Simulation summary

Formula; Case; Functional; Remark; Isotropic ⁶⁷Zn hyperfine coupling constant [MHz]; Principal ⁶⁷Zn HFCC (smallest in magnitude) [MHz]; Principal ⁶⁷Zn hyperfine coupling constant of intermediate magnitude [MHz]; Principal ⁶⁷Zn hyperfine coupling constant of largest magnitude [MHz]
amorphous In-Zn oxide (In:Zn = 5:1); "Zn atom (neighbours O at 1.93, 1.98, 1.98 and 2.11 Å; nearest metal Zn at 3.15 Å; 4.17 Å from the defect) at interstitial H (charge 0; as H on metal; nearest metals Zn at 1.8 Å, In at 2.2 Å, In at 2.8 Å, In at 3.0 Å and Zn at 3.1 Å)"; LAK on r2SCAN geometries; "a learned potential made the glass; the structure isn't a minimum in HSE06; the isotropic part lacks core polarization; this form is never the stable one in HSE06"; -13.9; -6.3; -17.2; -18.3
In-Ga-Zn oxide (amorphous, 3:2:1 metal atomic ratio); "Zn atom (neighbours O at 1.94, 1.96 and 2.04 Å; nearest metal Ga at 2.55 Å; 1.87 Å from the defect) at an O vacancy holding one H (charge 0; as H on metal; the missing O was bonded to 1 In, 1 Ga and 2 Zn; nearest metals Zn at 1.9 Å, Ga at 1.9 Å, Zn at 2.4 Å, In at 2.4 Å and Ga at 2.6 Å)"; HSE06 on r2SCAN geometries; "not checked against measurements; a learned potential made the glass; the isotropic part lacks core polarization; this form is never the stable one in HSE06"; 195; 180; 186; 220
amorphous InGaZnO4 of low density (5.24 g/cm³); "Zn atom (neighbours O at 1.96, 2.00, 2.01 and 2.06 Å; nearest metal In at 3.00 Å; 5.05 Å from the defect) at an O vacancy holding one H (charge 0; as H on metal; the missing O was bonded to 2 In and 1 Ga; nearest metals Ga at 1.9 Å, In at 2.3 Å, In at 2.4 Å, In at 2.9 Å and Ga at 3.2 Å)"; r2SCAN meta-GGA; "not checked against measurements; a learned potential made the glass; the isotropic part lacks core polarization; this form is never the stable one in HSE06"; 30.8; 29.6; 29.9; 33.1
Ga-Zn-O in the amorphous phase (Ga:Zn at. ratio 2:1); "Zn atom (neighbours O at 1.95, 1.98, 1.98 and 1.98 Å; nearest metal Zn at 2.96 Å; 3.92 Å from the defect) at an O vacancy (charge +1; the missing O was bonded to 2 Ga and 1 Zn; nearest metals Ga at 1.7 Å, Ga at 1.8 Å, Zn at 2.1 Å, Zn at 3.1 Å and Ga at 3.3 Å)"; HSE06 on r2SCAN geometries; "not checked against measurements; a learned potential made the glass; the isotropic part lacks core polarization; this form is never the stable one in HSE06"; 18.0; 17.1; 17.3; 19.6